Computed values

formula	symmetry	case	functional	computed band gap [eV]
ordered Mg0.5Cd0.5Te	P4/mmm	ε_[001] = -0.5%, uniaxial	LDA	0.00
Ga2InBiO6	R-3	ordered R-3 structure with 100% unlike-atom pairs	HSE06@PBE	2.76